Compound & Case & Method & Remark & Quadrupole coupling C_Q of ²H [MHz] & Field-gradient asymmetry η \\
\hline
a-InGaZnO$_{4}$ (cooling rate 270 K/ps) & H atom (of a hydroxyl; nearest O at 0.968 and 2.54 Å; its O has Zn at 2.01 Å (which has 4 O), Zn at 2.06 Å (4 O), In at 2.34 Å (6 O)) at interstitial H (charge -1; as a hydroxyl; nearest metals Zn at 2.6 Å, Zn at 2.7 Å, Zn at 2.8 Å, In at 2.9 Å and In at 3.3 Å) & LAK on r2SCAN geometries & such values missed their lab check, which had only other elements; a learned potential made the glass; metals trap two of the electrons, and in HSE06 such forms are almost never as stable as charge +1; includes a lasting rearrangement of the glass & 0.293 & 0.04 \\